[PBE] Au4Pd2InBi intermetallic (space group P4/mmm) (remark: doubtful: it includes the strain energy of another functional's geometry): energy of mixing from Au2PdIn and Au2PdBi in the P4/mmm structure = 16.52 meV/atom